DFT results

## In3GaN4 [R-3m]
HSE12s results
calculated minimum direct band gap: 1.562 eV

## PtTeSe4 [P-1], sheet, 3 layers
HSEsol results
calculated minimum direct band gap: 0.791 eV

## YH2Cl [P6/mmm], (11-20) surface, 15.2 Å film
HSE06 results
calculated minimum direct band gap: 1.932 eV

## ordered Ga₀.₂Al₀.₈As₀.₄Sb₀.₆ (100) [#119], 4.2 Å thick layer
r2SCAN results
calculated minimum direct band gap: 1.364 eV

## MgRb₂CsBr₅ (100) [#71], 5.2 Å thick layer
HISS results
calculated minimum direct band gap: 5.275 eV

## ZnInAsSe [R3m], (11-20) surface, 16.7 Å film
HISS results
calculated minimum direct band gap: 1.846 eV

## GaNaSi (11-20) [#194], 6.1 Å thick layer
HISS results
remark: doubtful: the gap is so narrow that the bands may be crossed or inverted
calculated minimum direct band gap: 0.405 eV

## KICl₂ [#194]
SCAN+rVV10 results
calculated minimum direct band gap: 2.241 eV

## Mg2PbS3, (11-20) film, about 8 Å thick (on the ordered crystal's own axes)
HSE03 results
calculated minimum direct band gap: 2.099 eV

## Be₂MgTe₃ (010) [#9], 12.6 Å thick layer
HISS results
calculated minimum direct band gap: 3.220 eV

## Na₂CsF₃ (010) [#71], 11.4 Å thick layer
r2SCAN results
calculated minimum direct band gap: 5.875 eV

## Sc₂Se₃ [#166], nanosheet, 1L
rVV10 results
calculated minimum direct band gap: 1.861 eV
measured: bulk Sc2Se3 (Fddd): band gap = 2.13 eV

## BiSnCs (11-20) [#186], 9.2 Å thick layer
HSEsol results
calculated minimum direct band gap: 0.812 eV

## Al₂Se₅ [#12], nanosheet, 2-layer-thick film
r²SCAN+D3(BJ) results
calculated minimum direct band gap: 1.821 eV

## tetragonal InAgSe₂ (110), 8.6 Å thick layer
PBEsol results
calculated minimum direct band gap: 1.065 eV
measured: bulk InAgSe2 (chalcopyrite, I-42d): band gap = 1.2 eV (direct)

## ZrS2Br2 [P-1], sheet, 1 layer
HSE06+D3(BJ) results
calculated minimum direct band gap: 2.576 eV
harmonic mean of the directional hole effective masses: 5.895 m0